DFT results

The (10-10) IDB* in ZnO (zinc monoxide) (P63mc) (under 2% compressive biaxial strain in the plane) was studied in HSE06 on r²SCAN geometries (remark: not checked against measurements), where its fault energy per unit area equals 185 mJ/m².

Within LDA on r²SCAN geometries, the coherent twin boundary on (111) in Al3Sc (Pm-3m) (remark: not checked against measurements) is found to have a fault energy per unit area of 90.4 mJ/m².

Within LDA on r²SCAN geometries, the (110) antiphase boundary in InSb (indium monoantimonide) (F-43m) (after sliding sideways from the ideal structure, under 3% compressive strain along the plane's normal, counting the work against that constant stress) (remark: not checked against measurements) is found to have a fault energy per unit area of 201 mJ/m².

Within HSE06 on r²SCAN geometries, the coherent twin boundary on (111) in GaP (F-43m) (a rotation twin, with 10×10²⁰ free holes per cm³) (remark: not checked against measurements; the cell has little or no gap) is found to have a fault energy per unit area of 16.4 mJ/m².

The T2-type planar fault (I3) lying on (0001) in Sc (scandium) (P63/mmc) was studied in PBEsol on r²SCAN geometries (remark: not checked against measurements), where its fault energy per unit area equals 158 mJ/m².

Within LDA on r²SCAN geometries, the coherent twin boundary with (10-12) as the twin plane in Os (osmium) (P63/mmc) (remark: not checked against measurements) is found to have a fault energy per unit area of 1372 mJ/m².

Within HSE06 on r²SCAN geometries, the intrinsic stacking fault on (111) in ZnSe (F-43m) (with 10×10²⁰ free electrons per cm³) (remark: not checked against measurements; the cell has little or no gap) is found to have a fault energy per unit area of 20.7 mJ/m².

Within DFT (r2SCAN), the (110) antiphase domain boundary with a lateral shift in BeSe (beryllium selenide) (F-43m) (after sliding sideways from the ideal structure) (remark: not checked against measurements) is found to have a fault energy per unit area of 643 mJ/m².